First-principles data

- MgAu5Zn2 [#139], with the lattice vectors of MgAu5Ag2: DFT (PBEsol) DOS near EF (about ±0.2 eV) 0.298 states/eV per atom, shear modulus (VRH average) 20.12 GPa, Young's modulus E in the Hill approximation 56.86 GPa, second-order elastic constant C11 130.0 GPa, second-order elastic constant C12 112.9 GPa, second-order elastic constant C13 97.07 GPa